Calculated properties

AgPbF6 (#2) | DFT (PBEsol) | ΔHf -1.6 eV/atom
Cu2GaAlSe4 (#82), +3% uniaxial deformation along [100], cell otherwise fixed | DFT (PBEsol) | average nearest-neighbor distance ⟨dNN⟩ 2.423 Å | distance from copper to the closest atom in its first coordination shell 2.416 Å | distance from copper to the furthest atom in its first coordination sphere 2.418 Å
ordered Ga1.5Al0.5O3 (#146), +4.5% biaxial strain parallel to (0001) | PET-OMat-S (machine-learned potential) | strain energy 50.66 meV/atom | half-trace of the in-plane stress tensor (compression negative) 17.57 GPa
W2Mo2S7Se, 2D form, biaxially strained in plane by +0.5% | DFT (PBE) (remark: doubtful) | E_vac − E_VBM 5.6 eV
BaReO3 (#221) | DFT (PBE) | D(E) averaged from about 0.2 eV below to about 0.2 eV above EF 0.607 states/eV per atom
CuAl3 (#166), +1.5% biaxial strain parallel to (11-20) | DFT (PBE) (remark: doubtful) | strain along the (11-20) plane normal -1.271 %
RuFe6 (#12), +3% axial strain in the [010] direction | DFT (PBE) | magnetization M 2.1 μB per atom
CaZnO2 (R-3m) | MACE-MPA-0 (machine-learned potential) | GH 33.68 GPa | Young's modulus (Voigt–Reuss–Hill average) 93.21 GPa | E − E(I41/amd) 13.79 meV/atom | Poisson's ratio from the Hill-averaged bulk and shear moduli 0.384 | polycrystalline longitudinal elastic wave velocity vl 6.138 km/s | shear sound speed (polycrystalline) 2.665 km/s
GdCu5 (P6/mmm), +2% uniaxial strain along [11-20], other dimensions held | DFT (PBEsol) | D(E) averaged from about 0.2 eV below to about 0.2 eV above EF 0.619 states/eV per atom | spin polarization near EF 2.62 % | maximum spin magnetic moment on a single atom 6.822 Bohr magnetons | strain energy 2.534 meV/atom | uniaxial tensile stress (negative in compression) 3.243 GPa
Nb2WMoS8 (#8), -1.5% axial strain in the [001] direction | DFT-LDA | calculated band gap Eg 0.0 eV
YVS6, 2D form, biaxially strained in plane by +4.8% | SevenNet-0 (machine-learned potential) | strain energy 15.66 meV/atom | mean normal membrane stress (tension positive) 1.624 N/m
CaCu5-type LaNi5 | DFT (PBE) | magnetization M 0.2 μB per atom
PbCaHfSnO6 (#216) | DFT (PBEsol) | theoretical density 7.910 g cm⁻³ | average nearest-neighbor distance ⟨dNN⟩ 2.200 Å | unit cell dimension a 8.132 Å | ⟨d⟩ from the Pb site to its 12 NNs 2.875 Å
In6AlAs5Sb2 (Cm) | DFT (PBEsol) | unit cell dimension a 14.46 Å | cell parameter along the b axis 4.350 Å | length of lattice vector c 13.03 Å | theoretical density 5.436 g cm⁻³ | average nearest-neighbor distance ⟨dNN⟩ 2.616 Å | ∠(a, c) of the conventional cell 95.71 °
ordered Ge0.5Si0.5O2 (#65), +2% axial strain in the [100] direction | rigid-ion Morse (force field) | V/N 9 Å³ per atom
Hf3S4Se2, 2D form, biaxially strained in plane by +1.5% | GLLB-SC (remark: doubtful) | average electron effective mass 0.48 m0
ZnGePAs (#156) | MACE-MPA-0 (machine-learned potential) | bulk elastic modulus 65 GPa
K2AuAs (#63), +2% biaxial strain parallel to (001) | DFT (PBE) | reciprocal of the direction-averaged inverse hole effective mass 1.492 m0 | strain energy 3.305 meV/atom | half-trace of the in-plane stress tensor (compression negative) 0.858 GPa
Sn5Si7 (P3m1) | DFT (PBE) | V/N 26 Å³ per atom
ordered KCl0.8I0.2 (#123) | DFT (PBE) | C33 39.29 GPa | C44 2.41 GPa
HfWTi2O8 (#65) | DFT (PBEsol) (remark: doubtful) | V/N 11 Å³ per atom
SnPbZrTiO6 (#44), +1.2% biaxial strain parallel to (001) | DFT (PBEsol) (remark: doubtful) | average electron effective mass 0.90 m0
zinc blende CuCl, +4.5% uniaxial deformation along [110], cell otherwise fixed | GFN1-xTB (tight binding) | min. optical phonon freq. at Γ (imag. as negative) 202.0 cm-1
ordered Mg0.5Zn0.5Cl2 (#12), +3.6% biaxial strain parallel to (100) | DFT-LDA | average electron effective mass 0.40 m0
Cu2ZnSnS4 (#121), -0.8% biaxial strain parallel to (001) | CHGNet 0.3.0 (machine-learned potential) | strain energy 0.281 meV/atom | half-trace of the in-plane stress tensor (compression negative) -0.235 GPa
low quartz (SiO2) | PBE+D3(BJ) | ΔHf -2.8 eV/atom; vs measured: formation enthalpy = -911 kJ/mol (α-quartz, 298 K)
Hf2InC MAX phase, -1.2% axial strain in the [1-100] direction | DFT (PBE) | calculated band gap Eg 0.0 eV; vs measured: unstrained Hf2InC (211 MAX phase, P63/mmc): band gap = 0 eV (a metal, no gap)
Mg2CdZnSe4 (#166) | RPBE | bulk elastic modulus 60 GPa
Nb2Ti6Si7Ge (#47) | r2SCAN meta-GGA | distance from silicon to the furthest atom in its first coordination sphere 2.965 Å
ScGaO3 (#8) | DFT (PBEsol) | V/N 11 Å³ per atom
La2ScAlO6 (#123) | HSE06 hybrid DFT | calculated minimum direct band gap 4.346 eV
WZ AlAs | r2SCAN meta-GGA | unit cell dimension a 4.006 Å | length of lattice vector c 6.588 Å | theoretical density 3.697 g cm⁻³ | average nearest-neighbor distance ⟨dNN⟩ 2.456 Å | d_min(Al–any atom) 2.456 Å; vs measured: AlAs (zincblende, F-43m): density = 3.76 g/cm³